Within PET-OMat-S (machine-learned potential), monoclinic BaPbS<sub>2</sub> in P2<sub>1</sub>/c, no. 14 is found to have a bulk modulus of 28 GPa.
Within EAM (force field), Fe2CoPd in P4/mmm is found to have a bulk modulus of 157 GPa.
Within GGA-PBEsol, rhombohedral MgCdZn<sub>2</sub>O<sub>4</sub> in R3m, no. 160 is found to have a bulk modulus of 124 GPa.
monoclinic InSc<sub>2</sub>GaAl<sub>2</sub>N<sub>6</sub> in Cm, no. 8 was studied in PET-OMat-S+D3(BJ) (machine-learned potential), where its bulk modulus equals 158 GPa.
Measurements on MgSiO3 (Ca-poor pyroxene) find a bulk modulus of 108 GPa (adiabatic). MgSiO3 in C2/m was studied in MACE-MPA-0 (machine-learned potential), where its bulk modulus equals 124 GPa.
tetragonal Bi<sub>2</sub>ZnS<sub>4</sub> in I-42d, no. 122 was studied in PET-OMAD-S (machine-learned potential), where its bulk modulus equals 57 GPa.
Within SevenNet-l3i5 (machine-learned potential), orthorhombic Al<sub>3</sub>GaTe<sub>3</sub>Se in Immm, no. 71 is found to have a bulk modulus of 43 GPa.
orthorhombic NbMo<sub>5</sub> in Cmmm, no. 65 was studied in PET-OMAD-S (machine-learned potential), where its bulk modulus equals 241 GPa.
Within PET-OMAD-S (machine-learned potential), monoclinic SnPbSi<sub>4</sub>C<sub>5</sub>Ge in Cm, no. 8 is found to have a bulk modulus of 142 GPa.
cubic Si<sub>3</sub>Ge<sub>5</sub> in P-43m, no. 215 was studied in PET-OMat-S (machine-learned potential), where its bulk modulus equals 69 GPa.
cubic Cu<sub>3</sub>Ru in Pm-3m, no. 221 was studied in GGA-PBEsol, where its bulk modulus equals 201 GPa.
monoclinic YNbO<sub>4</sub> in P2/c, no. 13 was studied in SevenNet-0+D3(BJ) (machine-learned potential), where its bulk modulus equals 145 GPa.